CdNiF$_6$ in #148
functional: r2SCAN+U
volume per atom: 12.2 A^3/atom